Computed values

We ran ωB97X-D3(BJ) on the gas-phase ligand exchange WBr5 + Al(CH3)3 → W(CH3)Br4 + Al(CH3)2Br and found that its W-Br distance (reacting bond in the first reactant) is 2.39 Å, its W-Br Mayer bond order (reacting bond in the first reactant) is 1.20, its Hirshfeld charge on the W in the first reactant is 0.39 e, its Al-C distance (reacting bond in the second reactant) is 1.96 Å, its Al-C Mayer bond order (reacting bond in the second reactant) is 1.05 and its Hirshfeld charge on the Al in the second reactant is 0.59 e.